Calculated properties

HfPtS₄ (C2/m, monoclinic) by DFT (LDA) => calculated E_gap 0.41 eV
Pb₃ZnSSe₃ (Cm, monoclinic), on the lattice of Pb3CdSSe3 by SG4 => calculated E_gap 0.51 eV
PdAuGa₂ (P4/mmm, tetragonal) by hybrid DFT (HSE06) (remark: without LO-TO splitting) => ω_max(Γ) 181 cm⁻¹
Gd₂AgZn (P4/mmm, tetragonal) by PBEsol+U => electronic density of states near the Fermi level (within about 0.2 eV) 0.709 states/eV per atom, mean Fermi velocity ⟨vF⟩ 3.564 10⁵ m/s, spin polarization around the Fermi energy 25.77 %, max. atomic spin moment ms 7.025 μB
ordered CuGa₀.₅Al₀.₅Se₂ (Ama2, orthorhombic) by PET-OMat-S (machine-learned potential) => mean atomic volume 22.5 A^3/atom
CS2 (Cmce), at 2 GPa by OFR2 (remark: doubtful: it includes the strain energy of another functional's geometry) => enthalpy difference with respect to the P42/mnm structure -23.11 meV atom⁻¹
AgNi₂IO₆ (R3, rhombohedral), -1% biaxial strain in the (0001) plane by HISS (remark: not the ground state) => calculated E_gap 3.30 eV
Pd₅Cu (P-6m2, hexagonal) by DFT-PBEsol => incompressibility 197 GPa
CoNi₃Si₈ (Cmmm, orthorhombic) by vdW-DF => electronic density of states near the Fermi level (within about 0.4 eV) 0.252 states/eV per atom
TiSn₂PtS₈ (Cm, monoclinic) by rev-vdW-DF2 => mean atomic volume 20.8 A^3/atom
Y₂Cu₂Se (P-6m2, hexagonal), on the lattice of Y2Cu2Te by DFT (LDA) => electronic density of states near the Fermi level (within about 0.2 eV) 0.587 states/eV per atom
ordered Hg₀.₅Zn₀.₅S₀.₇₅Te₀.₂₅ (Cm, monoclinic) by SevenNet-l3i5 (machine-learned potential) => minimum optical phonon frequency ω_min at the Γ point (imaginary modes negative) 27.74 cm⁻¹
Os4O5 (Cmcm) by r2SCAN+rVV10 => electronic density of states near the Fermi level (within about 0.4 eV) 0.542 states/eV per atom
MoAu₈ (I4/mmm, tetragonal), on the lattice of MoIr8 by DFT-PBEsol => mean NN distance 2.690 Å, average distance from the Au site to its 12 nearest neighbors 2.716 Å
hcp Gd (P63/mmc) by HSE03 => calculated E_gap 0.00 eV [measured: band gap 0 eV (α, a metal, no gap)]
Y₂CoPt (P4/mmm, tetragonal) by hybrid DFT (HSE06) => minimum optical phonon frequency ω_min at the Γ point (imaginary modes negative) 93.34 cm⁻¹
Ba₄AsTe₂I (I4/mmm, tetragonal), on the lattice of Ba4SbTe2I by DFT-PBEsol => elastic modulus C13 8.32 GPa, elastic modulus C33 53.24 GPa, elastic modulus C44 10.68 GPa, Poisson's ratio (Voigt–Reuss–Hill average) 0.244, speed of sound (longitudinal, polycrystalline) 3.059 km s⁻¹, polycrystalline transverse sound velocity 1.780 km s⁻¹
27H-SiC, +1% biaxial strain in the (0001) plane, other dimensions held by DFT (r2SCAN) (remark: doubtful: two programs disagree under PBEsol) => strain energy 3.986 meV atom⁻¹
C₂H₉N₄O₄Sb (Cc, monoclinic) by HSE06+D3 => calculated E_gap 4.83 eV
ordered In₀.₂₅Ga₀.₇₅Sb₀.₂₅As₀.₇₅ (P1, triclinic), on the lattice of InAl3SbAs3 by DFT (r2SCAN) => mean NN distance 2.504 Å, average distance from the Ga site to its 4 nearest neighbors 2.530 Å
LaCu2AsP (Cmcm) by DFT (LDA) => electronic density of states near the Fermi level (within about 0.4 eV) 0.374 states/eV per atom
CuPbOS (P4/nmm, tetragonal) by r2SCAN+rVV10 => calculated density 6.485 g/cm3, mean NN distance 2.262 Å, unit-cell parameter a 3.615 Å, c-axis lattice parameter 12.49 Å, average distance from the Pb site to its 4 nearest neighbors 2.244 Å
CaMgO₄ (P2₁/c, monoclinic) by N12-SX => calculated E_gap 6.09 eV
B₄BiAsSb₂ (Amm2, orthorhombic), +1.6% biaxial strain in the (001) plane, other dimensions held by hybrid DFT (HSE06) => mean NN distance 2.198 Å, distance from arsenic to the closest atom in its first coordination shell 2.136 Å, maximum distance from As to its first-shell neighbors 2.224 Å